DFT results

crystal & space group & functional & volume [Å³ per atom] \\
\hline
trigonal Cs2ThF6 & No. 162 & HSE & 26 \\